beta-Pu2O3 by SOGGA11 (remark: doubtful) -> mean density of states in a window of roughly ±0.2 eV centred on EF 1.831 states/eV per atom, spin polarisation in the vicinity of the Fermi level 100 %
Ni4IrPdGe2 [P-4m2, #115] by HSE03 -> cell volume per atom 12 Å³ per atom